Calculated properties

Bis(cyclopentadienyl)ruthenium adsorbed on a full inhibitor layer of (dimethylamino)trimethylsilane (bound by SiMe3(NMe2) + H* → SiC3H9* + C2H7N; 0.7 per nm²) on amorphous SiO$_{2}$ with a methylated surface, used as a model of SiOCH, having 2.8 Si-CH$_{3}$ and 1.4 OH per square nanometer (in-plane cell area 1.45 nm²) was studied in r²SCAN+rVV10 (remark: one patch of a glass that a learned potential made; the slab may have a lower form), where its shortest distance from the molecule's H to the surface's O equals 2.37 Å, its height of the precursor's Ru above the undisturbed layer's top heavy atom equals 0.3 Å and its net Bader charge of the adsorbed molecule equals 0.01 e.

H2O adsorbed on a full inhibitor layer of (dimethylamino)trimethylsilane (bound by SiMe3(NMe2) + H* → SiC3H9* + C2H7N; 3.4 per nm²) on amorphous TiO2 with 4.1 OH per nm² (1.46 nm² cell) was studied in r²SCAN+rVV10 (remark: one patch of a glass that a learned potential made), where its shortest distance from the molecule's H to the surface's O equals 2.05 Å and its net Bader charge of the adsorbed molecule equals -0.01 e.